First-principles data

We ran r2SCAN+rVV10 on FeRh2In (space group P4/mmm) (-3% uniaxial strain parallel to [100]) and found that its DOS near EF (about ±0.2 eV) is 0.438 states/eV per atom, its ⟨vF⟩ is 4.260 10⁵ m/s, its spin polarization near the Fermi level is -29.40 %, its maximum local spin moment is 3.461 μ_B and its σ_uniaxial (tensile > 0) is -3.409 GPa. We ran PBEsol on K2CdBr2Cl2 (space group C2/m) ((001) biaxial strain, ε = -1.5%) and found that its wavenumber of the lowest-lying optical phonon at the Brillouin zone centre (negative if imaginary) is 52.52 cm^-1.